DFT results

Within HSE06, Ca3HfGeO7 [I4mm] (fixed Sr3HfGeO7 cell) is found to have a computed band gap of 3.92 eV.
Within HSE06, ZrW2SeS5 [Cm] (fixed ZrHf2SeS5 cell) is found to have a computed band gap of 0.00 eV.